Calculated properties

Formula; Space group; Case; Functional; Remark; Result
decomposition of SiH2Cl2* to SiHCl2* + H* on the Co/Si termination of CoSi(100) in the presence of preadsorbed cobalt (20.5 atoms/nm²); -; 1.17 nm² cell; RPBE//rev-vdW-DF2; "it may split as it lands; the saddle is mainly another motion than the bond's breaking; further bonds break past the saddle; the reactant is unbound in this method, so this means little"; activation barrier from the adsorbed reactant 0.05 eV
amorphous phase of In-Ga-Zn-O with 3:1:1 cation stoichiometry; -; "In atom (bonded to 6 O; 3.16 Å from the defect) at an O vacancy holding two H (charge 0; as two H on metals; the missing O was bonded to 3 In; nearest metals In at 2.0 Å, In at 2.2 Å, In at 2.5 Å, Zn at 2.6 Å and In at 3.6 Å)"; HSE06 on r2SCAN geometries; "such values missed their lab check, which had only other elements; a learned potential made the glass"; quadrupole coupling C_Q of ¹¹⁵In 73 MHz
cubic W; Im-3m, cubic; F at a vacancy trap site, F next to 5 W; r2SCAN meta-GGA; rough, from a coarse k-mesh; relaxation volume -2.3 Å³
a-HfO2-coated a-SiO2; -; "O atom (bonded to 2 Si at 1.63 to 1.64 Å with an angle of 132°; 6.9 Å from the defect's centre; 6.0 Å into the amorphous SiO2 from the interface) at interstitial H (charge -1; 3.0 Å into the amorphous SiO2 from the interface) in a stack"; PBEsol ΔSCF on HSE06 geometries; "atoms' shifts narrowly missed their lab check; one small model of the interface; includes a wider rearrangement of the stack"; "core-level O 1s binding-energy shift (relative to the same atom without the defect) -0.03 eV; initial-state part of the O 1s shift (relative to the same atom without the defect) -0.02 eV; final-state (screening) part of the O 1s shift (relative to the same atom without the defect) -0.01 eV"
model of the native oxide film on cobalt, wurtzite CoO(0001) with bridging OH at a surface density of 5.7 nm⁻²; -; "MoCl5 adsorbed on a full inhibitor layer of butanethiol (bound by BuSH + OH* → C4H9S* + H2O; 5.7 per nm²), less one molecule per cell,, 1.40 nm² cell"; transition-state theory on optB88-vdW//r2SCAN+rVV10; "not checked against measurements; it binds more strongly between the inhibitors; its electronic state is in doubt; rates may be too high at low temperature; the adsorbed precursor has a lower state, perhaps behind a barrier; the adsorbed precursor is ionized, so this holds only at about one per cell; this method nearly closes the oxide's gap; with estimated vibrations"; "Arrhenius activation energy of molecular desorption (400 °C) 1.08 eV; log10 of the rate constant of molecular desorption in s⁻¹ (250 °C) 6.0; log10 of the rate constant of molecular desorption in s⁻¹ (400 °C) 8.3; log10 of the rate constant of molecular desorption in s⁻¹ (550 °C) 9.8"
Mo/o-Hf0.5Zr0.5O2/Mo stack in short circuit ((001)-oriented Pca2_1 film, (110)-oriented metal); -; 8 cation planes thick, ordered alloy, bcc Mo strained to fit the film, abrupt single-domain model, polarization counted from cubic fluorite, polarized from bottom to top, with one O vacancy between cation planes 6 and 7 from the bottom, on a site that is threefold in the bulk, one per 79 Å², neutral cell, planes counted from the interface that the polarization points away from; r2SCAN+rVV10; not checked against measurements; "mean cation Bader charge in cation plane 1 2.44 e; mean cation Bader charge in cation plane 2 2.67 e; mean cation Bader charge in cation plane 3 2.67 e; mean cation Bader charge in cation plane 4 2.67 e; mean cation Bader charge in cation plane 5 2.67 e; mean cation Bader charge in cation plane 6 2.53 e"
bare amorphous InGaZnO4 substrate; -; "surface Ga atom (bonded to 4 O, and to F of the adsorbate; 1.9 Å below the adsorbate-free surface's top heavy atom) beside reacted CF2 (split into CF (on Ga and O) and F (on Ga and Zn)), coverage 0.86 per nm²"; PBEsol ΔSCF on r2SCAN+rVV10 geometries; "its lab check passed, but had no case like this; one small patch, and a learned potential made the glass; its calibration, in a metal, may not carry over; other products may be lower"; core-level Ga 2p3/2 binding energy (from the vacuum level of the adsorbate-free surface, calibrated to one measured line) 1123.48 eV
tetragonal (P42/nmc) Hf0.5Zr0.5O2 with Nd on 12.5% of the cation sites and compensating vacancies on 3.12% of the O sites; -; stress-free, one quasi-random Hf14Zr14Nd4O62 cell; DFT (PBEsol); not checked against measurements; "shortest edge of the pseudocubic cell 5.123 Å; middle edge of the pseudocubic cell 5.127 Å; longest edge of the pseudocubic cell 5.159 Å"
homogeneous gas reaction SiH3N(CH3)2 + OH → SiH2N(CH3)2 + H2O (abstraction route); -; -; PBE0-D3(BJ)//ωB97X-D3(BJ); -; reaction enthalpy at 298 K -125.9 kJ/mol
the gas-phase ion-pair formation e⁻ + Zr(MeCp)2(OMe) → Zr(MeCp)2⁺ + OCH3⁻ + e⁻; -; -; B2GP-PLYP-D3(BJ)//ωB97X-D3(BJ); not checked against measurements; thermochemical threshold energy at 0 K 8.43 eV
an O vacancy in amorphous In-Ga-Zn oxide (In:Ga:Zn = 1:2:1); -; 171-atom sample no. 3; DD-PBE0; "a learned potential made the glass; not checked against measurements; corrected for the glass's own relaxation"; transition level below conduction band (+2/0, between each charge's most stable site) 0.40 eV
three-coordinated Si defect (2 × Si, 1 × O neighbors) near the interface of Si(001) with HfO2; -; 0.4 Å into the Si from interface 1, the upper (001) face of Si against HfO2, total charge 0, reaction: Si• + HF → Si-F + H; LC-ωPBE; "one path at one site in one model; the released atom ends up bonded, not free; an end point may not be fully relaxed; more than one step, with one saddle converged; the path dips below its start; the reactants have a lower arrangement; not checked against measurements"; forward barrier 0.25 eV
antipolar orthorhombic (Pbca) ZrO2 co-doped with 3.12 cat.% La and 3.12 cat.% Ta; -; stress-free, one quasi-random Zr30LaTaO64 cell; r2SCAN meta-GGA; not checked against measurements; calculated band gap (counting any defect levels) 4.1 eV
t-phase ZrO2 (space group P42/nmc) with 6.25 cation% Te; -; stress-free, one quasi-random Zr30Te2O64 cell; DFT-LDA; not checked against measurements; calculated band gap (counting any defect levels) 3.1 eV
rutile SnO2; P42/mnm, tetragonal; O interstitial, charge +1, spin 1/2, about C1 symmetry, nucleus: O with 3 Sn at 2.05 to 2.11 Å, 2.63 Å from the atom with the most spin; HSE06 hybrid DFT; -; "isotropic ¹⁷O hyperfine coupling a -4.82 MHz; axial ¹⁷O hyperfine coupling b (A∥ = a + 2b) -2.67 MHz; quadrupole coupling eQVzz/h of ¹⁷O 6.74 MHz; field-gradient asymmetry η 0.34; net spin on the atom (in its Voronoi cell) 0.014 electrons; net s spin on the atom (in its PAW sphere) 0.001 electrons"
Bi adatom on a free-standing 1H-NbS2 monolayer containing a single top-layer S vacancy; -; where it lands from above; rev-vdW-DF2; -; "Bader charge of Bi 0.50 e; Hirshfeld moment of Bi 0.00 μB; net spin moment 0 μB; shortest Bi-Nb distance 3.02 Å"
Rh; Fm-3m; Si migration by the vacancy mechanism, on Rh's site, paired with a vacancy of Rh; RPBE on r2SCAN geometries; the same calculation in r2SCAN missed its lab check on differences between solutes; "activation energy of diffusion with equilibrium vacancies 2.63 eV; activation energy of diffusion at a fixed vacancy concentration 0.88 eV"
NH3-covered Ru/Si-terminated RuSi(110) in the CsCl structure; -; 0.97 nm² cell; harmonic free energies on RPBE//rev-vdW-DF2; "not checked against measurements; rough, and ignores reactions"; "equilibrium coverage (200 °C, under 10 Pa of NH3) 0.0 per nm²; equilibrium coverage (300 °C, under 10 Pa of NH3) 0.0 per nm²; equilibrium coverage (400 °C, under 10 Pa of NH3) 0.0 per nm²"
freestanding Ga2O3 membrane with (010) faces and 5 cation layers, taken from the β polymorph (C2/m); -; indexed on a 12.2 × 3.0 × 5.8 Å cell, bare; r2SCAN+rVV10; "not checked against measurements; it may have no barrier to the lower form; only metastable"; "polar displacement of the cations relative to the anions in the film's middle (in-plane magnitude) 0.065 Å; polar displacement of the cations relative to the anions in the film's middle (out-of-plane magnitude) 0.010 Å"
bixbyite In2O3; Ia-3; interstitial H next to interstitial O, in its lowest form at each charge; DD-r2SCAN; "the pair may not be bound; the supercell may bias an open shell's anisotropy; not checked against measurements"; "slope of the formation energy with tensile biaxial strain in the (001) plane (charge +2, Fermi level at the valence band top, minimum over orientations) -186 meV/%; slope of the formation energy with tensile biaxial strain in the (001) plane (charge +2, Fermi level at the valence band top, maximum over orientations) -136 meV/%; slope of the formation energy with tensile strain under uniaxial stress along [110] (charge +2, Fermi level at the valence band top, minimum over orientations) -105 meV/%; slope of the formation energy with tensile strain under uniaxial stress along [110] (charge +2, Fermi level at the valence band top, maximum over orientations) -18 meV/%"
(0001) face of low quartz (α-SiO2), terminated by geminal silanols at 9.7 per nm²; -; "N atom (in C12H33HfN4; bonded to 2 C and Hf; one of 3 alike) of reacted Hf(NEtMe)4 (turned into C12H33HfN4 (with H from the slab, on O)), coverage 0.70 per nm²"; r2SCAN ΔSCF on r2SCAN+rVV10 geometries; "not checked against measurements; other products may be lower"; "core-level N 1s binding-energy shift (relative to N bonded to 2 C and Hf in gaseous Hf(NEtMe)4) -0.10 eV; initial-state part of the N 1s shift (relative to N bonded to 2 C and Hf in gaseous Hf(NEtMe)4) 0.56 eV; final-state (screening) part of the N 1s shift (relative to N bonded to 2 C and Hf in gaseous Hf(NEtMe)4) -0.66 eV"
amorphous phase of In-Ga-Zn-O with 2:1:3 cation stoichiometry; -; "O atom (bonded to 1 In, 1 Ga and 2 Zn; 3.04 Å from the defect) at an O vacancy holding one H (charge -1; as H on metal; the missing O was bonded to 1 In, 2 Ga and 1 Zn; nearest metals Ga at 1.3 Å, In at 1.7 Å, Zn at 2.7 Å, Ga at 3.1 Å and Zn at 3.3 Å)"; HSE06 on r2SCAN geometries; "such values missed their lab check; a learned potential made the glass; metals trap two of the electrons, and in HSE06 such forms are almost never as stable as charge +1; the sign means little, as η is near 1"; quadrupole coupling C_Q of ¹⁷O -3.03 MHz
tetragonal ZrSiO4; I41/amd, tetragonal; interstitial P, in the lowest form on its migration path; HSE06 hybrid DFT; "a rival form or path lies close; not checked against measurements"; "relaxation volume (charge -1, Fermi level at the valence band top) 16.0 Å³; relaxation volume (charge -1, Fermi level at the conduction band bottom) 11.6 Å³"
one strontium atom on an unsupported, defect-free monolayer of 1H-MoS2; -; where it lands, in a periodic sheet of 81 atoms; HSE06+rVV10 on r2SCAN+rVV10 geometries; the spin state depends on the k-mesh; "highest filled level relative to the vacuum (on the atom's side) -3.32 eV; lowest empty level relative to the vacuum (on the atom's side) -3.08 eV"
ZrO2 (polar orthorhombic, No. 29) doped with Y and Ta on 12.5% and 12.5% of the cation sites respectively; -; stress-free, one quasi-random Zr24Y4Ta4O64 cell; DFT (PBEsol); -; "mean static permittivity (at fixed strain) 27.3; static permittivity along the long axis a (at fixed strain) 23.3; static permittivity along b (at fixed strain) 30.2; static permittivity along the polar axis c (at fixed strain) 28.3"
OH-covered Cu2O(100) (5.6 bridging OH per nm²), a model for native Cu oxide; -; H2 adsorbed, 1.43 nm² cell, gas at 10 Pa; transition-state theory on HSE06-D3(BJ)//r2SCAN+rVV10; not checked against measurements; log10 of the equilibrium fractional coverage by the intact molecule, ignoring reactions (250 °C) -6.9
amorphous phase of In-Ga-Zn-O with 10:1:1 cation stoichiometry; -; "O atom (bonded to 4 In; 2.54 Å from the defect) at an O vacancy (charge +2; the missing O was bonded to 3 In and 1 Zn; nearest metals Zn at 2.1 Å, In at 2.2 Å, In at 2.3 Å, In at 2.3 Å and Ga at 3.4 Å)"; r2SCAN meta-GGA; "not checked against measurements; a learned potential made the glass; without the cell's charged background, about 0.2 eV higher per unit of positive charge; with the core hole its sign may differ"; "initial-state O 1s binding-energy shift (relative to its element's mean in the defect-free film) -0.14 eV; initial-state O 1s binding-energy shift (relative to the same atom without the defect) 0.10 eV"
amorphous phase of In-Ga-Zn-O with 1:3:2 cation stoichiometry; -; "O atom (bonded to 1 In, 1 Ga and 1 Zn; 3.60 Å from the defect) at interstitial H (charge +1; as a hydroxyl; nearest metals Ga at 2.4 Å, Ga at 2.5 Å, Ga at 2.5 Å, Ga at 2.7 Å and In at 3.2 Å)"; r2SCAN meta-GGA; "not checked against measurements; a learned potential made the glass; without the cell's charged background, about 0.2 eV higher per unit of positive charge; with the core hole its sign may differ"; "initial-state O 1s binding-energy shift (relative to its element's mean in the defect-free film) -0.20 eV; initial-state O 1s binding-energy shift (relative to the same atom without the defect) 0.39 eV"
reaction MoCp2* → Mo(Cp)* + (Cp)* on Mo/N-terminated β-Mo2N(001); -; -; rev-vdW-DF2; -; "Mo-C distance in the transition state (breaking bond) 3.39 Å; magnitude of the transition state's imaginary frequency (rigid slab) 137 cm-1; net Bader charge on the adsorbate in the transition state -0.72 e; zero-point correction to the forward barrier -0.07 eV"
monoclinic ZrO2; P21/c; Ti on Zr's site next to a vacancy of Zr, in the lowest form on its migration path; HSE06 hybrid DFT; "a rival form or path lies close; not checked against measurements"; "relaxation volume (charge -4, Fermi level at the valence band top) 5.5 Å³; relaxation volume (charge -4, Fermi level at the conduction band bottom) 7.8 Å³"
the reaction BO* → B* + O* on Si-terminated C54-TiSi2(111); -; -; r2SCAN+rVV10//rev-vdW-DF2; "the same calculation in rev-vdW-DF2 missed its lab check; the surface itself rearranges"; activation barrier from the adsorbed reactant 1.07 eV
MoOCp adsorbed on Mo(110); -; -; r2SCAN+rVV10//rev-vdW-DF2; the same calculation in rev-vdW-DF2 missed its lab check; formation energy (against Mo(s), CH4(g), H2O(g) and H2(g)) 3.42 eV